Calculated properties

crystal, case, functional, remark, isotropic ⁶⁷Zn hyperfine coupling [MHz], principal ⁶⁷Zn hyperfine value (smallest in size) [MHz], principal ⁶⁷Zn hyperfine value (middle in size) [MHz], principal ⁶⁷Zn hyperfine value (largest in size) [MHz]
amorphous In-Ga-Zn oxide (In:Ga:Zn = 2:3:1), "Zn atom (neighbours O at 1.85, 1.96 and 2.06 Å; nearest metal Zn at 2.57 Å; 1.89 Å from the defect) with the most spin in its sphere at an O vacancy (charge +1; the missing O was bonded to 1 In, 1 Ga and 2 Zn; nearest metals Zn at 1.9 Å, Zn at 1.9 Å, Ga at 2.0 Å, In at 2.4 Å and In at 3.3 Å)", LAK on r2SCAN geometries, not checked against measurements; a learned potential made the glass; the structure isn't a minimum in HSE06; the isotropic part lacks core polarization; this form is never the stable one in HSE06, 266, 252, 255, 290
In-Zn-O in the amorphous phase (In:Zn at. ratio 1:3), "Zn atom (neighbours O at 2.06, 2.06, 2.07, 2.11 and 2.12 Å; H at 2.13 Å; nearest metal Zn at 2.77 Å; 2.13 Å from the defect) at interstitial H (charge 0; as H on metal; nearest metals Zn at 1.7 Å, Zn at 2.1 Å, Zn at 2.8 Å, Zn at 3.0 Å and Zn at 3.1 Å)", LAK on r2SCAN geometries, a learned potential made the glass; the structure isn't a minimum in HSE06; the isotropic part lacks core polarization; this form is never the stable one in HSE06, -17.1, -13.8, -17.6, -19.9
InGaZnO4 quenched into the amorphous state at 270 K ps⁻¹, "Zn atom (neighbours O at 1.95, 1.97 and 1.98 Å; nearest metal Zn at 2.69 Å; 1.92 Å from the defect) at an O vacancy (charge +1; the missing O was bonded to 2 In and 2 Zn; nearest metals Zn at 1.9 Å, In at 2.2 Å, In at 2.3 Å, Zn at 2.5 Å and Zn at 3.2 Å)", r²SCAN, not checked against measurements; a learned potential made the glass; the isotropic part lacks core polarization; this form is never the stable one in HSE06, 146, 139, 140, 158
Ga-Zn-O in the amorphous phase (Ga:Zn at. ratio 1:5), "Zn atom (neighbours O at 1.93, 1.95, 1.96 and 2.02 Å; nearest metal Ga at 2.93 Å; 2.79 Å from the defect) at an O vacancy (charge +1; the missing O was bonded to 1 Ga and 2 Zn; nearest metals Ga at 1.8 Å, Zn at 2.0 Å, Zn at 2.7 Å, Zn at 2.8 Å and Zn at 2.8 Å)", LAK on r2SCAN geometries, not checked against measurements; a learned potential made the glass; the isotropic part lacks core polarization; this form is never the stable one in HSE06, -10.9, -10.1, -11.1, -11.4
amorphous In-Ga-Zn-O (In:Ga:Zn = 1:1:2), "Zn atom (neighbours O at 1.87, 1.91 and 1.96 Å; nearest metal Ga at 3.02 Å; 2.51 Å from the defect) at an O vacancy holding one H (charge 0; as H on metal; the missing O was bonded to 2 Ga and 1 Zn; nearest metals Ga at 1.9 Å, Zn at 2.5 Å, Ga at 2.7 Å, Zn at 3.1 Å and Zn at 3.2 Å)", r²SCAN, not checked against measurements; a learned potential made the glass; the isotropic part lacks core polarization; this form is never the stable one in HSE06, 21.9, 18.5, 20.1, 27.0
amorphous In-Ga-Zn-O (In:Ga:Zn = 1:3:6), "Zn atom (neighbours O at 1.90, 2.00 and 2.00 Å; nearest metal Zn at 2.84 Å; 1.88 Å from the defect) at an O vacancy (charge +1; the missing O was bonded to 1 Ga and 3 Zn; nearest metals Zn at 1.7 Å, Zn at 1.9 Å, Zn at 2.2 Å, Zn at 2.9 Å and Ga at 2.9 Å)", r²SCAN, not checked against measurements; a learned potential made the glass; the isotropic part lacks core polarization; this form is never the stable one in HSE06, 104, 97.0, 100, 115
Ga-Zn-O in the amorphous phase (Ga:Zn at. ratio 1:2), "Zn atom (neighbours O at 1.88, 1.92 and 2.05 Å; nearest metal Zn at 2.66 Å; 2.2 Å from the defect) at an O vacancy (charge +1; the missing O was bonded to 1 Ga and 2 Zn; nearest metals Ga at 1.9 Å, Zn at 2.2 Å, Zn at 2.3 Å, Zn at 3.3 Å and Zn at 3.4 Å)", r²SCAN, not checked against measurements; a learned potential made the glass; the isotropic part lacks core polarization; this form is never the stable one in HSE06, 22.3, 18.9, 21.2, 26.6
amorphous In-Ga-Zn-O (In:Ga:Zn = 5:1:6), "Zn atom (neighbours O at 1.99, 1.99, 2.00 and 2.05 Å; H at 1.96 Å; nearest metal Ga at 2.77 Å; 1.96 Å from the defect) at an O vacancy holding two H (charge +1; as two H on metals; the missing O was bonded to 4 Zn; nearest metals Zn at 1.8 Å, Zn at 1.9 Å, Zn at 1.9 Å, Zn at 2.1 Å and Ga at 3.5 Å)", LAK on r2SCAN geometries, a learned potential made the glass; the structure isn't a minimum in HSE06; the isotropic part lacks core polarization; this form is never the stable one in HSE06, -10.7, -6.7, -8.9, -16.6